- Sc-doped monoclinic Hf0.5Zr0.5O2 (P21/c) with Sc on 12.5% of cation sites and charge-compensating vacancies on 3.12% of O sites, coherent with the (111) plane of the polar phase at +2% biaxial strain, in its own most stable orientation, one SQS supercell (Hf14Zr14Sc4O62): r²SCAN+rVV10 volumetric mass density 7.634 g cm⁻³, effective polar vibrational mode frequency 339 1/cm
- solid Al2(tBu)2(NEtMe)2Cl2, P-421c phase, molecular solid, 4 formula units in each primitive cell: rev-vdW-DF2 mass per unit volume 1.162 g cm⁻³, lattice constant a 11.899 Å, lattice constant c 14.348 Å
- cubic iridium (space group Fm-3m, #225), Al randomly substituted for Ir, concentration of 5.8 per 100 host sites: DFT-PBEsol crystallographic density D_x 21.6 g cm⁻³, volumetric strain with respect to the ideal crystal with an equal number of sites (error bar of at least 0.5 percentage points) -0.2 %
- wurtzite-structure Al0.75Sc0.25N containing 8.33 at.% calcium and 8.33 at.% titanium relative to total cations, σ = 0, single SQS configuration, Al28Sc12Ti4Ca4N48: r²SCAN+rVV10 volumetric mass density 3.386 g cm⁻³, effective polar phonon wavenumber perpendicular to c 584 1/cm, effective frequency of polar phonons polarised along c 468 1/cm
- Ca-doped monoclinic Hf0.5Zr0.5O2 (P21/c) with Ca on 9.38% of cation sites and charge-compensating vacancies on 4.69% of O sites, σ = 0, single SQS configuration, Zr15Hf14Ca3O61: r²SCAN+rVV10 volumetric mass density 7.334 g cm⁻³, effective polar vibrational mode frequency 340 1/cm
- Al3Zr (space group I4/mmm), randomly placed Al atoms on Zr sites, D023 structure, 2.9 per 100 lattice sites, or 12% of the Zr sites: DFT-PBEsol crystallographic density D_x 4.01 g cm⁻³, volumetric strain with respect to the ideal crystal with an equal number of sites (error bar of at least 0.5 percentage points) -0.1 %
- wurtzite-structure AlN containing 16.7 at.% calcium and 16.7 at.% titanium relative to total cations, (0001) film, biaxial strain ε = 0%, one quasi-random cation arrangement in an Al32Ca8Ti8N48 cell: r²SCAN+rVV10 volumetric mass density 3.323 g cm⁻³, effective polar phonon wavenumber perpendicular to c 579 1/cm, effective frequency of polar phonons polarised along c 497 1/cm
- wurtzite Ga0.75Sc0.25N with 8.33% B on the cation sublattice, σ = 0, single SQS configuration, Ga32Sc12B4N48: r²SCAN+rVV10 volumetric mass density 5.151 g cm⁻³, effective polar phonon wavenumber perpendicular to c 526 1/cm, effective frequency of polar phonons polarised along c 503 1/cm
- polar orthorhombic (Pca21) HfO2, (001) layer biaxially strained by +2%: r²SCAN+rVV10 volumetric mass density 10.265 g cm⁻³, effective polar vibrational mode frequency 288 1/cm
- Nd-doped monoclinic HfO2 (P21/c) with Nd on 6.25% of cation sites and charge-compensating vacancies on 1.56% of O sites, coherent with the (111) plane of the polar phase at +2% biaxial strain, in its own most stable orientation, one SQS supercell (Hf30Nd2O63): r²SCAN+rVV10 volumetric mass density 10.237 g cm⁻³, effective polar vibrational mode frequency 328 1/cm
- wurtzite Ga0.75Sc0.25N with 12.5% In on the cation sublattice, σ = 0, single SQS configuration, Ga30Sc12In6N48: r²SCAN+rVV10 volumetric mass density 5.535 g cm⁻³, effective polar phonon wavenumber perpendicular to c 530 1/cm, effective frequency of polar phonons polarised along c 471 1/cm
- solid Sr(C9H23N3)(C2H12B2N)2 (C9H23N3 has SMILES CN(C)CCN(C)CCN(C)C, C2H12B2N has SMILES [BH3-][N+]([BH3-])(C)C), molecular crystal, space group P21/c, 4 formula units per primitive cell, hypothetical packing copied from the Ba analogue: rev-vdW-DF2 mass per unit volume 1.108 g cm⁻³, lattice parameter along the unique axis 18.173 angstrom
- monoclinic (P21/c) ZrO2 with Nb on 12.5% of the cation sites and compensating vacancies on 3.12% of the cation sites, stress-free, one quasi-random Zr27Nb4O64 cell: r²SCAN+rVV10 volumetric mass density 5.790 g cm⁻³, effective polar vibrational mode frequency 343 1/cm
- P21/c monoclinic phase of ZrO2 with Mg dopants on 3.12% of cation sites and Mo co-dopants on 3.12%, σ = 0, single SQS configuration, Zr30MgMoO64: r²SCAN+rVV10 volumetric mass density 5.784 g cm⁻³, effective polar vibrational mode frequency 344 1/cm
- wurtzite AlN with 8.33% Sc on the cation sublattice, (0001) film, biaxial strain ε = -1%, one quasi-random cation arrangement in an Al44Sc4N48 cell: r²SCAN+rVV10 volumetric mass density 3.354 g cm⁻³, effective polar phonon wavenumber perpendicular to c 675 1/cm, effective frequency of polar phonons polarised along c 604 1/cm
- solid Ga(C12H22N3)(Me)2 (C12H22N3 has SMILES CN(C)Cc1ccc(CNC(C)(C)C)[n-]1), molecular crystal, space group P21/c, Z = 4 in the primitive cell, hypothetical structure based on the Al analogue: rev-vdW-DF2 mass per unit volume 1.288 g cm⁻³, lattice parameter along the unique axis 11.182 angstrom
- Sm-doped monoclinic ZrO2 (P21/c) with Sm on 18.8% of cation sites and charge-compensating vacancies on 4.69% of O sites, σ = 0, single SQS configuration, Zr26Sm6O61: r²SCAN+rVV10 volumetric mass density 6.053 g cm⁻³, effective polar vibrational mode frequency 327 1/cm
- tetragonal-phase ZrO2 with space group P42/nmc, ε_xx = ε_yy = +2% referred to the polar phase's (101) plane, this phase's own lowest-energy orientation: r²SCAN+rVV10 volumetric mass density 5.975 g cm⁻³, effective polar vibrational mode frequency 210 1/cm
- Y-doped, O-deficient tetragonal HfO2 (P42/nmc) with Y on 18.8% of cation sites and compensating vacancies on 4.69% of O sites, σ = 0, single SQS configuration, Hf26Y6O61: r²SCAN+rVV10 (remark: the tetragonal cell is distorted, and is tetragonal only on average; nearer to cubic than to tetragonal) volumetric mass density 9.512 g cm⁻³, effective polar vibrational mode frequency 246 1/cm
- Pca2₁ ZrO2 with Sc on 3.12% and Ta on 3.12% of the cation sites, σ = 0, single SQS configuration, Zr30ScTaO64: r²SCAN+rVV10 volumetric mass density 6.128 g cm⁻³, effective polar vibrational mode frequency 307 1/cm
- Er-doped monoclinic Hf0.5Zr0.5O2 (P21/c) with Er on 6.25% of cation sites and charge-compensating vacancies on 1.56% of O sites, coherent with the (111) plane of the polar phase at 0% biaxial strain, in its own most stable orientation, one SQS supercell (Hf15Zr15Er2O63): r²SCAN+rVV10 (remark: the monoclinic phase is strongly distorted) volumetric mass density 7.905 g cm⁻³, effective polar vibrational mode frequency 274 1/cm
- Hf0.5Zr0.5O2:Y (Pca2₁, 6.25% cation-site substitution, 1.56% of O sites vacant for charge balance), (001) film, biaxial strain ε = -1%, one quasi-random cation arrangement in a Hf15Zr15Y2O63 cell: r²SCAN+rVV10 volumetric mass density 8.126 g cm⁻³, effective polar vibrational mode frequency 312 1/cm
- tetragonal (P42/nmc) HfO2 with Te on 12.5% of the cation sites, stress-free, one quasi-random Hf28Te4O64 cell: r²SCAN+rVV10 (remark: the tetragonal cell is distorted, and is tetragonal only on average) volumetric mass density 9.841 g cm⁻³, effective polar vibrational mode frequency 241 1/cm
- polar orthorhombic (Pca21) HfO2 with La on 6.25% of the cation sites and compensating vacancies on 1.56% of the O sites, (111) film at -1% biaxial strain, one quasi-random Hf30La2O63 cell: r²SCAN+rVV10 volumetric mass density 10.305 g cm⁻³, effective polar vibrational mode frequency 304 1/cm
- wurtzite GaN with Zn on 25% of the cation sites and Hf on 25% of the cation sites, stress-free, one quasi-random Ga24Zn12Hf12N48 cell: r²SCAN+rVV10 volumetric mass density 7.411 g cm⁻³, effective polar phonon wavenumber perpendicular to c 507 1/cm, effective frequency of polar phonons polarised along c 394 1/cm
- ZrO2 (polar orthorhombic, Pca2_1) co-doped with Al on 3.12% and Gd on 3.12% of cation sites, with charge-compensating vacancies on 1.56% of the O sublattice, σ = 0, single SQS configuration, Zr30AlGdO63: r²SCAN+rVV10 volumetric mass density 5.969 g cm⁻³, effective polar vibrational mode frequency 297 1/cm
- O-deficient orthorhombic Pca2_1 Hf0.25Zr0.75O2 with uncompensated vacancies on 1.56% of the O sites, σ = 0, single SQS configuration, Zr24Hf8O63: r²SCAN+rVV10 volumetric mass density 7.137 g cm⁻³, effective polar vibrational mode frequency 311 1/cm
- tetragonal (P42/nmc) Hf0.5Zr0.5O2, clamped to the polar phase's (011) plane at +1% biaxial strain, in its own lowest orientation, one quasi-random Hf16Zr16O64 cell: r²SCAN+rVV10 volumetric mass density 8.165 g cm⁻³, effective polar vibrational mode frequency 104 1/cm
- wurtzite-structure GaN containing 4.17 at.% lithium and 4.17 at.% phosphorus relative to total cations, σ = 0, single SQS configuration, Ga44Li2P2N48: r²SCAN+rVV10 volumetric mass density 5.902 g cm⁻³, effective polar phonon wavenumber perpendicular to c 539 1/cm, effective frequency of polar phonons polarised along c 520 1/cm
- Zn-doped, O-deficient tetragonal Hf0.5Zr0.5O2 (P42/nmc) with Zn on 3.12% of cation sites and compensating vacancies on 1.56% of O sites, σ = 0, single SQS configuration, Zr16Hf15ZnO63: r²SCAN+rVV10 volumetric mass density 8.123 g cm⁻³, effective polar vibrational mode frequency 184 1/cm
- wurtzite-structure GaN containing 25 at.% beryllium and 25 at.% tin relative to total cations, σ = 0, single SQS configuration, Ga24Be12Sn12N48: r²SCAN+rVV10 volumetric mass density 5.981 g cm⁻³, effective polar phonon wavenumber perpendicular to c 504 1/cm, effective frequency of polar phonons polarised along c 493 1/cm
- amorphous Cu65O35, melt-quenched: DFT-PBEsol (remark: a learned potential made the glass) density d 6.22 g cm⁻³